DFT results

## bare Si(100)-p(2×2), buckled-dimer reconstruction, reaction Hf(NEtMe)4 → Hf(NEtMe)3* + NEtMe* (dissociative adsorption), lateral cell area of 1.18 nm²
r²SCAN+rVV10 results
remark: other bonds change too
ZPE correction to the reaction energy, separated reactants → product: 0.07 eV

## Nb(110) with 0.8 Cl/nm² on the terrace, etch step *NbCl2 + *Cl → NbCl3(g) (the Nb is an adatom, and takes Cl from the terrace), A = 1.23 nm² per surface cell
r²SCAN+rVV10 results
remark: the open-shell product is less sure
zero-point contribution to ΔE_rxn to the separated products: -0.04 eV

## Si0.5Ge0.5(100)-(2×1) with its dimer atoms each bearing one F, etch step (*Ge)2SiF2 → the surface without it + SiF2(g) (SiF2 leaving; once the site has reacted with 1 F2), 1.22 nm² cell, Si site starting with 1.58 and 1.59 Å bonds to F and 2.37 and 2.37 Å bonds to Ge
r²SCAN+rVV10 results
remark: one random arrangement of the alloy
zero-point contribution to ΔE_rxn to the separated products: -0.10 eV

## otherwise H-covered Si(001)-2×1, with one Sn atom in the nearest like top site that isn't bonded to the site, reaction Cl* + H* → HCl(g) (recombinative desorption) at the two atoms of one dimer (Si-Cl and Si-H), 2.36 nm² cell
r²SCAN+rVV10 results
ZPE(separated products) − ZPE(initial state): -0.08 eV

## amorphous Si3N4 with 4.3 F and 4.3 NH per nm², etch step (*N)2SiF2 + HF(g) + NH3(g) → (*N)SiF3 + *NH + NH3(g) (HF breaking the Si-N back bond, with NH3 as the proton's relay; once the site has reacted with 1 HF), at the Si that starts bonded to F at 1.58, F at 1.58, N at 1.72 and N at 1.74 Å, whose 1.72 Å bond breaks, 1.16 nm² cell
r²SCAN+rVV10 results
remark: its edge-sharing tetrahedra may be unusually reactive; one patch of a glass that a learned potential made; one site of one small amorphous model; the surface is metastable, as it has a lower form
ZPE(separated products) − ZPE(separated reactants): 0.12 eV

## amorphous SiO2 with 4.1 Si-CH3 per nm², etch step (*O)3Si(CH3) + H2O(g) → (*O)3Si(OH) + CH4(g) (H2O replacing CH3), at the Si that starts bonded to O at 1.62, O at 1.64, O at 1.67 and C at 1.85 Å, whose 1.85 Å bond breaks, 1.45 nm² cell
r²SCAN+rVV10 results
remark: may include the release of crowding strain; one patch of a glass that a learned potential made; one site of one small amorphous model
ZPE(separated products) − ZPE(separated reactants): 0.02 eV

## unpassivated W(110) surface, reaction MoOCl4 → MoOCl3* + Cl* (dissociative adsorption), lateral cell area of 1.13 nm²
r²SCAN+rVV10 results
ZPE correction to the reaction energy, separated reactants → product: 0.02 eV

## bare Mo(110), etch step CCl4(g) → CCl (on 3 Mo) + 3 Cl (each on 3 Mo) (CCl4 breaking its C-Cl bond), 1.12 nm² cell
r²SCAN+rVV10 results
ZPE correction to the reaction energy (separated reactants → product): -0.02 eV

## P2O5-SiO2 glass with an atomic ratio Si:P of 8:1 (model composition Si32P4O74), reaction P-O + HF → P-F + H-O of one molecule with one P-O bond, breaking one 1.58 Å bond, chosen for its low saddle-point energy, between an attacked P with 4 O ligands and a leaving O linking 2 P at an angle of 132°
r²SCAN+rVV10 results
remark: the glass is a bond-switching model
ZPE correction to ΔE_rxn (relative to the separated gas molecule and glass): 0.11 eV

## bare Pt(111), etch step Cl2(g) → Cl (on 1 Pt) + Cl (on 3 Pt) (Cl2 breaking its Cl-Cl bond), 1.07 nm² cell
r²SCAN+rVV10 results
remark: its electronic state is in doubt
ZPE correction to the reaction energy (separated reactants → product): 0.02 eV

## clean bixbyite In2O3(111), ligand transfer O* + BF3 → O-BF2* + F*, which hands F to a top In atom (originally bonded to 5 O), A = 1.78 nm² per surface cell
r²SCAN+rVV10 results
remark: the ligand ends on another atom
ZPE correction to the reaction energy (separated reactants → product): 0.02 eV

## otherwise clean mixed-dimer InP(001)-(2×4) surface, reaction Cl* + H* → HCl(g) (recombinative desorption) at the two atoms of one dimer (In-Cl and P-H), lateral cell area of 2.77 nm²
r²SCAN+rVV10 results
ZPE(separated products) − ZPE(initial state): -0.06 eV

## non-crystalline SnO2, reaction Sn-O + HF → Sn-F + H-O of one molecule with one Sn-O bond, breaking one 1.93 Å bond, chosen for its low saddle-point energy, between an attacked Sn with 5 O ligands and a leaving O linking 2 Sn at an angle of 141°
r²SCAN+rVV10 results
remark: a learned potential made the glass; other bonds change too; the molecule falls apart with no barrier; the attacked bond doesn't fully break
ZPE correction to ΔE_rxn (relative to the separated gas molecule and glass): 0.11 eV

## hydroxylated HfO2 (monoclinic) (-111), 2.3 terminal + 2.3 bridging OH/nm^2, reaction OH* + MeSO3H → O3SMe* + H2O (surface group's replacement), lateral cell area of 1.31 nm²
r²SCAN+rVV10 results
change in zero-point energy from the separated reactants to the separated products: -0.05 eV

## bare WC(0001), ending in W, etch step ClF3(g) → Cl (on 3 W) + 3 F (each on 3 W) (ClF3 breaking its Cl-F bond), A = 0.88 nm² per surface cell
r²SCAN+rVV10 results
ZPE correction to the reaction energy (separated reactants → product): 0.02 eV

## amorphous TiO2, reaction Ti-O + HF → Ti-F + H-O of one molecule with one Ti-O bond, at one 2.17 Å bond picked as typical, with the attacked Ti bonded to 6 O, and the leaving O to 3 Ti at angles of 102° and 112° to the bond
r²SCAN+rVV10 results
remark: a learned potential made the glass; other bonds change too; the molecule splits at another bond first; the attacked bond doesn't fully break
ZPE correction to ΔE_rxn (relative to the separated gas molecule and glass): 0.12 eV